Calculated properties

compound; symmetry; case; theory; remark; result
the reaction SiH4* + F* → SiH3* + HF* on Si-terminated tetragonal MoSi2(112) precovered with 16.9 F per nm²; -; 1.24 nm² cell; harmonic transition-state theory on RPBE//rev-vdW-DF2; "the surface itself rearranges; the layer rearranges into a higher form than its reference, and a lower one may exist; the layer has a lower arrangement that the search missed; the layer rearranges into a lower form than its reference; may include a further rebuilding of the surface; the barrier may be too low, as DFT didn't follow the whole path"; log10 of the reverse rate coefficient in s⁻¹ per surface site at 300 °C, for unit coverages of the reacting species 1.8
Be-substituted polar orthorhombic HfO2 with Be on 3.12% of cation sites and 1.56% of the O sites vacant to compensate it; -; on a (111) polar-phase template at 0% epitaxial strain, in its own energetically favored orientation, one Hf31BeO63 quasirandom configuration; r2SCAN+rVV10; -; "mean net Bader charge of Be 1.76 e; mean net Bader charge of Hf 2.73 e; mean net Bader charge of O -1.37 e"
bare wurtzite ZnO(10-10); -; ligand transfer O* + SiF4 → O-SiF3* + F*, which hands F to a top Zn atom (originally bonded to 3 O), 1.34 nm² cell; r2SCAN+rVV10; the saddle covers only a later part of the step; "ZPVE correction to the activation barrier from the adsorbed state -0.02 eV; ZPE correction to the transition-state energy (vs. separated reactants) 0.00 eV"
(10-10) face of beta-Si3N4 carrying 4.5 NH2 and 4.5 NH groups per square nanometer; -; etch step (*N)3Si(NH2) + HCl(g) → (*N)2SiCl(NH2) + *NH (HCl breaking the Si-N back bond), in-plane cell area of 1.32 nm²; HSE06-D3(BJ)//r2SCAN+rVV10; "r2SCAN+rVV10 missed its lab check on barriers; a higher saddle may lie on the way; a proton is already shared or passed in the adsorbed state; the saddle covers only a later part of the step"; forward barrier from the adsorbed state 2.32 eV
LiRh3; Imm2, No. 44; monocrystalline with (010) top facet, current flow in the plane of that facet and normal to [100], zero surface specularity; r2SCAN + a Boltzmann size-effect model; "not checked against measurements; its bulk resistivity comes from a calculation that missed its lab check"; "square-wire resistivity at 295 K and 5 nm linewidth 24.4 μΩ·cm; square-wire resistivity at 295 K and 10 nm linewidth 18.0 μΩ·cm; square-wire resistivity at 295 K and 20 nm linewidth 14.9 μΩ·cm"
otherwise H-covered Si(001)-2×1; -; "band of the rock of GeH3 bonded to Ge (mixed with the rock of GeH3 bonded to Si; 2 modes per cell) at the reacting site after the step Ge2H6(g) → GeH3* + GeH3* (at neighbouring atoms of two dimers in one row (bare Si and bare Ge)), 2.4 nm² cell"; rev-vdW-DF2; "not checked against measurements; the product may have lower forms"; IR intensity per cell with the field normal to the surface 1.5 km/mol
HfO2; Pca21; Al on Hf's site next to Y on Hf's site, charge -1, spin 1/2, about C1 symmetry; DFT-HSE06; "this charge is never the stable one; the electron may be partly the host's own"; "sum of Al atomic spin populations -0.01 electrons; sum of Hf atomic spin populations -0.01 electrons; sum of O atomic spin populations 1.02 electrons; sum of Y atomic spin populations 0.00 electrons"
Si substituting for Cu at the Σ5 (310)[001] symmetric tilt grain boundary in θ-CuAl2; -; boundary loaded with 2.2 solute atoms per nm²; DFT-r2SCAN; "may include another fault beside the boundary; the solute's site lies off the boundary plane"; "d_min(Si-Cu) 2.33 Å; d_min(Si-Al) 2.55 Å; Bader charge of the Si solute -2.02 e; expansion normal to the boundary relative to the clean boundary 0.08 Å"
Dy2O3; Ia-3; Ag on Dy's site, on the 8a site with 6 O neighbours at a mean 2.28 Å; r2SCAN with HSE06 band edges; -; "maximum stable charge state 2 e; lower end of the stable charge-state range -2 e"
bare TiN(100); -; "surface Ti atom (bonded to 5 N, and to Al of the adsorbate; 0.2 Å below the adsorbate-free surface's top heavy atom) beside the adsorbed product of the step AlMe2(OiPr) → AlMe(OiPr)* + Me*, coverage 0.86 per nm²"; r2SCAN on r2SCAN+rVV10 geometries; "the program warned about the relaxation's electronic state; the product may have lower forms"; "ground-state Bader charge of Ti 1.70 e; Q_Bader of Ti (final state, incl. core-hole charge) 1.32 e"
In_Hf near the a-HfO2/a-InGaZnO4 interface; -; a-HfO2 side, 0.4 Å from interface 1, site with 6 O nearest neighbors; HISS; "one site in one model; includes a wider rearrangement of the stack; involves a charge at which the stack's own anions bond to each other; not converged with the cell's size; the same calculation in HSE06 missed its lab check"; defect effective U parameter centered on charge state 0 -1.14 eV
α-cristobalite SiO2(101) slab bearing 4.9 single silanols (≡Si-OH) per square nanometer of surface; -; "band of the Hf-S stretch of SH bonded to Hf (mixed with the torsion of SH bonded to Hf; one mode per cell) at the reacting site after the step O-HfI3* + H2S → O-HfI2(SH)* + HI (earlier: HfI4 binds at O-H and loses I as HI), simulation cell of 1.6 nm²"; rev-vdW-DF2; "such values missed their lab check in r2SCAN+rVV10; the product may have lower forms; less sure, as it couples to atoms that were held"; vibrational frequency in the harmonic approximation 329 cm-1
a-Ga-Zn-O (cation ratio Ga:Zn = 1:5); -; O atom (neighbours Zn at 1.91 Å (which has 4 O), Zn at 1.99 Å (4 O), Zn at 2.02 Å (4 O), Zn at 2.49 Å (5 O)), undefected host, quenched structure no. 7, broadening width 1 eV, energies corrected to reproduce the experimental peak in ZnO; r2SCAN with a full core hole; "not checked against measurements; a learned potential made the glass"; "peak absorption cross section at the oxygen K edge (1st peak out of 3) 1.02 Mb; σ_abs at O K-edge peak 2 of 3 0.68 Mb; photoabsorption cross-section σ at the 3rd of 3 O K-edge peaks 0.53 Mb"
2H-aluminum nitride; -; Be–Be defect pair (BeAl–BeAl), charge -1, Cs symmetry, atom: the defect's Be with the longer distance to its nearest N, with 4 N as neighbours; DFT-r2SCAN; -; "Einstein wavenumber ν̃_E in the stiffest direction with the remaining atoms held fixed 586 cm-1; ν̃_E (intermediate-stiffness axis, all other atoms fixed) 543 cm-1; lowest principal Einstein frequency of the atom with the rest of the lattice held fixed 479 cm-1"
H interstitial at the SiO2/Si0.5Ge0.5(001) interface (Si0.5Ge0.5 strained to Si); -; 8.6 Å from interface 1 toward the Si0.5Ge0.5 bulk, bonded to 1 Ge and 1 Si when q = +1, to 1 Si when q = -1; TASK; "one site in one model; shallow levels aren't counted; includes a wider rearrangement of the stack"; "stable charge state at the VBM of Si0.5Ge0.5 1 e; q(E_F = E_CBM), Si0.5Ge0.5 -1 e"
amorphous 1:2:1 indium-gallium-zinc oxide; -; "O atom (bonded to 1 In and 2 Ga; to 2 In and 2 Ga without the defect; 3.08 Å from the defect) at an O vacancy holding one H (charge -1; as H on metal; the missing O was bonded to 1 In and 2 Zn; nearest metals Zn at 1.7 Å, Zn at 1.9 Å, In at 2.3 Å, Ga at 3.3 Å and Ga at 3.7 Å)"; LAK on r2SCAN geometries; "such values missed their lab check; a learned potential made the glass; metals trap two of the electrons, and in HSE06 such forms are almost never as stable as charge +1"; ¹⁷O QCC (C_Q) 3.45 MHz
C-type (bixbyite) In2O3(111) without adsorbates; -; C atom (bonded to O and 2 C) of intact adsorbed hexafluoroacetylacetone (enol), θ = 0.56 nm⁻²; PBEsol ΔSCF on r2SCAN+rVV10 geometries; its lab check passed, but had no case like this; C 1s core ionization energy (relative to the vacuum level of the surface with no adsorbate, calibrated using one experimental peak) 291.73 eV
Al in place of Zr paired with a vacancy of O at the 180° domain wall on (010) in polar orthorhombic (Pca21) ZrO2; -; with the tetragonal pattern kept and the polar layers in register, charge +1, defect at (0, 0, 0) and (0.25, -0.25, -0.25) of the non-polar parent's cell, 3-fold O site, one defect per 54 Å² of wall; LDA on r2SCAN+rVV10 geometries; "not checked against measurements; uncorrected for its images' field, which can attract the wall"; abs(ΔE) between the two domains 0.109 eV
amorphous In-Ga-Zn oxide (In:Ga:Zn = 1:3:6); -; "Zn atom (bonded to 4 O; 3.57 Å from the defect) at an O vacancy holding one H (charge +1; as H on metal; the missing O was bonded to 1 Ga and 3 Zn; nearest metals Zn at 1.8 Å, Zn at 1.8 Å, Zn at 2.7 Å, Zn at 2.9 Å and Ga at 2.9 Å)"; DFT-r2SCAN; "such values missed their lab check; a learned potential made the glass; includes a lasting rearrangement of the glass"; "⁶⁷Zn NMR quadrupolar coupling parameter C_Q -16.7 MHz; asymmetry parameter of the nuclear quadrupole interaction 0.88"
clean (-111)-oriented monoclinic ZrO2 surface; -; "surface Zr atom (bonded to 6 O, and to S of the adsorbate; 1.1 Å below the adsorbate-free surface's top heavy atom) beside intact adsorbed BuSH, θ = 0.75 nm⁻²"; PBEsol ΔSCF on r2SCAN+rVV10 geometries; "its lab check passed, but had no case like this; its calibration, in a metal, may not carry over; at best metastable, as a reacted form is lower; less sure for a transition metal in a compound"; Zr 3d5/2 core ionization energy (relative to the vacuum level of the surface with no adsorbate, calibrated using one experimental peak) 186.48 eV
chlorine adatom on a single layer of SnO in vacuum, with no substrate; -; -; rev-vdW-DF2; not checked against measurements; defect formation energy in the neutral charge state, with the chemical potential set by Cl2 gas -0.66 eV
gaseous LaCl2(CO); -; name: carbonyldichlorolanthanum; ωB97M-V//ωB97X-D3(BJ); not checked against measurements; ionization energy (adiabatic) 6.20 eV
amorphous 2:1:1 indium-gallium-zinc oxide; -; "O atom (bonded to 3 In and 1 Ga; 2.61 Å from the defect) at an O vacancy holding one H (charge -1; as H on metal; the missing O was bonded to 2 In and 1 Ga; nearest metals In at 2.0 Å, In at 2.1 Å, Ga at 2.1 Å, Zn at 2.7 Å and Zn at 3.2 Å)"; HSE06 on r2SCAN geometries; "such values missed their lab check; a learned potential made the glass; it may ionize in a larger cell; metals trap two of the electrons, and in HSE06 such forms are almost never as stable as charge +1"; ¹⁷O QCC (C_Q) -3.88 MHz
CdI2-type hafnium disulfide; -; C incorporated on the Hf sublattice (CHf); DD-RSH-CAM; -; "(+2/0) CTL above the VBM 0.56 eV; (+2/0) CTL below the CBM 1.51 eV"
N2H4* dissociation to NH2NH* and H* on the Ru(10-15) surface at a Cp precoverage of 1.8 nm⁻²; -; A = 1.69 nm²; RPBE//rev-vdW-DF2; not checked against measurements; energy change of the surface reaction, each species adsorbed on its own -0.68 eV
ordered Hf0.5Zr0.5O2; Pc, No. 7; Pt incorporated on the Hf sublattice (PtHf), polar orthorhombic phase, Hf and Zr in alternate (001) planes, charge -3, spin 1/2, about C1 symmetry, nucleus: O with 1 Hf at 1.99 Å, 1 Zr at 2.07 Å and 1 Pt at 2.26 Å, 2.26 Å from the atom with the most spin; r2SCAN on HSE06 geometries; "this charge is never the stable one; in a test radical the isotropic part was over 25% off the all-electron value"; "a_iso(¹⁷O) -101 MHz; ¹⁷O dipolar hyperfine coupling T (A∥ = a_iso + 2T) -22.6 MHz"
tetragonal SrTiO3; I4/mcm; Al on Ti's site next to F on O's site, charge +1, spin 1/2, on the O site with 4 Sr and 2 Ti at a mean 2.49 Å, about C1 symmetry, nucleus: Sr with 11 O at 2.68 to 2.82 Å and 1 F at 2.94 Å, 2.72 Å from the atom with the most spin; PBEsol on HSE06 geometries; "some of the distortion may be the host's own; the isotropic part lacks core polarization"; "a_iso(⁸⁷Sr) 3.07 MHz; ⁸⁷Sr anisotropic hyperfine coupling b (A∥ = a + 2b) 0.16 MHz"
SiH2Cl2* dissociation into SiHCl2* and H* on Si-terminated NbSi2(10-12) with 16.3 preadsorbed F atoms per nm²; -; A = 1.53 nm²; optB88-vdW//rev-vdW-DF2; "the same calculation in rev-vdW-DF2 missed its lab check on clean surfaces' barriers; the layer has a lower arrangement that the search missed; the surface itself rearranges; counts from the reactant's rearranged layer; may include a further rebuilding of the surface; no saddle, and the path may rise further"; top of the proposed energy profile, with the gas-phase reactant as the zero of energy 0.80 eV
β-gallium oxide; -; Be–Al defect pair (BeGa–AlGa), charge 0, spin 1/2, on the Ga site with 4 O at a mean 1.84 Å and the Ga site with 6 O at a mean 2.00 Å, about C1 symmetry, nucleus: Ga with 6 O at 1.92 to 2.08 Å, 2.08 Å from the atom with the most spin, the lower in isotropic coupling's size of 2 such; PBEsol on HSE06 geometries; the isotropic part lacks core polarization; "isotropic hf interaction constant a of ⁶⁹Ga -55.7 MHz; dipolar hyperfine coupling T(⁶⁹Ga) (A∥ = A_iso + 2T) -0.90 MHz"
amorphous In-Ga-Zn oxide (In:Ga:Zn = 4:1:1); -; O atom (neighbours Ga at 1.88 Å (which has 5 O), Zn at 1.92 Å (4 O), In at 2.07 Å (5 O)), defect-free, quenched sample 5, rearranged to a lower form, 1 eV broadening, energy scale calibrated to ZnO's measured peak; r2SCAN with a full core hole; "not checked against measurements; a learned potential made the glass"; "peak absorption cross section at the oxygen K edge (1st peak out of 4) 0.94 Mb; σ_abs at O K-edge peak 2 of 4 0.72 Mb; photoabsorption cross-section σ at the 3rd of 4 O K-edge peaks 0.49 Mb; O K-edge absorption cross section at the 4th of 4 peaks 0.49 Mb"
adsorbed CH3 on NiAl(110) (mixed Al/Ni termination, CH2CHCH2 precoverage 3.2 nm⁻²); -; A = 0.94 nm²; r2SCAN+rVV10//rev-vdW-DF2; the same calculation in rev-vdW-DF2 missed its lab check on clean surfaces; "adsorption energy, with more negative values meaning stronger binding -1.63 eV; change in E_ads with respect to the pristine surface (positive = less strongly bound) 0.06 eV"
regular Hf–O bond near the HfSiO4/Si(001) interface; -; 1.4 Å into the amorphous HfSiO4 from interface 1, the upper (001) face of Si against HfSiO4, total charge 0, reaction: Hf-O + H2 → Hf-H + H-O; DFT-HSE06; "one path at one site in one model; not checked against measurements"; "activation energy of the forward reaction 2.47 eV; back-reaction barrier, E_b,rev 0.22 eV; energy of reaction (final minus initial state) 2.24 eV"